Calculated properties

Compound	Case	Theory	Ground-state Bader charge of Hf [e]	Bader charge on Hf in the core-hole state, including the charge of the hole [e]
hydroxylated monoclinic HfO2(001), with 7.6 bridging OH per nm²	surface Hf atom (bonded to 6 O, and to Cl of the adsorbate; 1.1 Å below the adsorbate-free surface's top heavy atom) beside intact adsorbed BCl3, coverage 0.95 per nm²	r2SCAN on r2SCAN+rVV10 geometries	2.65	2.77